Computed values

DFT (r2SCAN) gives Cd2SeS (R3m) a volume of 27.1 Å³ per atom.

DFT (r2SCAN) gives the (2 1 0) face of B2 CoFe a surface energy of 2.94 J/m².

DFT (r2SCAN) gives CsTi4Ge2Si2Te4 (Cmmm) a formation energy of -0.76 eV per atom.

r2SCAN+rVV10 predicts that CdSbAs (I2_12_12_1) (temperature: 300) has a lattice thermal conductivity in its best direction at 300 K by the Boltzmann equation in r2SCAN of 3.46 W/(m K), a mean lattice thermal conductivity with one isotope of each element at 300 K by the Boltzmann equation in r2SCAN of 2.61 W/(m K), a share of the heat-carrying phonons' scattering that is by four-phonon collisions at 300 K by the Boltzmann equation in r2SCAN of 13.6 %, a free path beyond which half of the heat is carried at 300 K by the Boltzmann equation in r2SCAN of 66.4 nm, a lattice thermal conductivity along a at 300 K by the Boltzmann equation in r2SCAN of 1.89 W/(m K) and a lattice thermal conductivity along b at 300 K by the Boltzmann equation in r2SCAN of 2.45 W/(m K).

DFT-PBEsol predicts that Cu2MgGe (Cmcm) has a resistivity at 300 K of a square wire 8 nm wide of 13.2 μΩ cm.

DFT (r2SCAN) predicts that W5B4C3 (R3m) has a depth of absorption at 30.4 nm by TDDFT of 21.5 nm, a depth of absorption at 58.4 nm by TDDFT of 5.2 nm, a reflectance at 30.4 nm by TDDFT of 0.40 % and a reflectance at 58.4 nm by TDDFT of 43.6 %.

DFT (r2SCAN) gives Pb2Mg (P-3m1) a volume of 28.2 Å³ per atom.

DFT (r2SCAN) gives the (1 1 2) face of Zn3Ag (P-4m2) a work function of 4.33 eV.

DFT-PBEsol gives the (2 0 1) face of Re2Ba2O9 (P4/nmm) an ionization energy of 6.33 eV.

HSE06 with spin-orbit coupling where it matters, averaged at 300 K, over all directions gives CaGa2N2 (P63/mmc) a mean hole mass in HSE06 of 0.41 mₑ.

DFT (r2SCAN) predicts that ScWC2 (P63/mmc) has a density of 9.49 g/cm³, an energy above competing phases of 20 meV/atom, a cohesive energy of 7.26 eV/atom and a states at Fermi level of 0.74 per eV per atom.

Boltzmann transport with scattering in proportion to the density of states (r2SCAN's bands fitted to HSE06's, with spin-orbit coupling) predicts that ZnCu2GeTe4 (I-42m) (temperature: 300, bands: hse06, doping: 20) has a Seebeck coefficient with 10²⁰ electrons per cm³ at 300 K, with scattering in proportion to the density of states of -23 μV/K and a Seebeck coefficient with 10²⁰ holes per cm³ at 300 K, with scattering in proportion to the density of states of 40 μV/K.

r2SCAN+U gives WBO4 (I4_1/amd) (temperature: 300) (remark: without scattering by spins) a lattice thermal conductivity in its best direction at 300 K by the Boltzmann equation in r2SCAN+U of 57.39 W/(m K), a mean lattice thermal conductivity with one isotope of each element at 300 K by the Boltzmann equation in r2SCAN+U of 45.97 W/(m K), a lattice thermal conductivity along a at 300 K by the Boltzmann equation in r2SCAN+U of 39.25 W/(m K), a lattice thermal conductivity along b at 300 K by the Boltzmann equation in r2SCAN+U of 39.25 W/(m K) and a lattice thermal conductivity along c at 300 K by the Boltzmann equation in r2SCAN+U of 57.39 W/(m K).

DFT (r2SCAN) predicts that Al3In4P7 (I-4m2) has a magnetic moment of 0.00 μB per atom.

PBEsol, with HSE06's band energies predicts that Ba2Sn4Te5Se (P-3m1) (carriers: both) has an acoustic phonons' share of the electrons' resistance, to the nearest 5% of 5 %, an electrons' density-of-states mass on HSE06's bands of 0.28 mₑ, a hole mobility from full matrix elements, along the best axis of 310 cm²/(V s), a hole mobility in the basal plane, where the crystal is tetragonal, trigonal or hexagonal of 310 cm²/(V s), a weighted hole mobility, the mobility times the density-of-states mass to the power 3/2 of 28 cm²/(V s) and a momentum relaxation time of holes of 24 fs.

DFT (r2SCAN) predicts that Zn2Rh3Si (P-3m1) (spin-orbit: if heavy) has a resistivity at 300 K of a square wire 8 nm wide in r2SCAN, with any correction for spin-orbit coupling of 19.4 μΩ cm.